Calculated properties

tetragonal TaIr<sub>2</sub>Ga (space group I4/mmm, No. 139) was studied in PET-OMat-S (machine-learned potential), where its heat of formation equals -0.57 eV atom⁻¹. Within PET-MAD-S 1.6 (machine-learned potential), hexagonal SrSb (space group P6<sub>3</sub>/mmc, No. 194) is found to have a heat of formation of -1.15 eV atom⁻¹. monoclinic InAlB<sub>2</sub>N<sub>4</sub> (space group Pm, No. 6) was studied in SCAN (remark: doubtful: it includes the strain energy of another functional's geometry), where its heat of formation equals -0.69 eV atom⁻¹. Within DFT-LDA, tetragonal Mg<sub>3</sub>PtZn<sub>2</sub> (space group P4/mmm, No. 123) (remark: doubtful: it includes the strain energy of another functional's geometry) is found to have a heat of formation of -0.33 eV atom⁻¹. rhombohedral Ga<sub>2</sub>PbBr<sub>6</sub> (space group R3, No. 146) was studied in rVV10, where its heat of formation equals -1.06 eV atom⁻¹. TaTiMo10 (space group P-1) was studied in DFT (PBEsol), where its heat of formation equals -0.11 eV atom⁻¹. cubic LiScIrP (space group F-43m, No. 216) was studied in DFT (r2SCAN), where its heat of formation equals -0.86 eV atom⁻¹. KSrPdAg (space group Amm2) was studied in DFT (r2SCAN), where its heat of formation equals -0.18 eV atom⁻¹. Within hybrid DFT (HSE06), ZnInAlSeTe3 (space group P1) is found to have a heat of formation of -0.62 eV atom⁻¹. tetragonal BaSr<sub>2</sub>AlO (space group P4/mmm, No. 123) was studied in DFT (PBEsol), where its heat of formation equals -1.15 eV atom⁻¹. Within PBEsol+D3, rhombohedral Cs<sub>3</sub>Au<sub>3</sub>P<sub>2</sub> (space group R-3m, No. 166) is found to have a heat of formation of -0.49 eV atom⁻¹. Within DFT (PBEsol), orthorhombic Ta<sub>4</sub>CN<sub>3</sub> (space group Cmm2, No. 35) is found to have a heat of formation of -1.10 eV atom⁻¹. monoclinic AgSr<sub>2</sub>LaSe<sub>4</sub> (space group P2/m, No. 10) was studied in hybrid DFT (HSE06), where its heat of formation equals -1.82 eV atom⁻¹. Ga5N2As3 (space group Imm2) was studied in hybrid DFT (HSE06), where its heat of formation equals -0.24 eV atom⁻¹. Within DFT (r2SCAN), tetragonal SrCa<sub>2</sub>NAs (space group P4/mmm, No. 123) is found to have a heat of formation of -1.21 eV atom⁻¹. Within WC, monoclinic Na<sub>2</sub>HgSiSSe<sub>3</sub> (space group Cm, No. 8) (remark: doubtful: it includes the strain energy of another functional's geometry) is found to have a heat of formation of -0.67 eV atom⁻¹.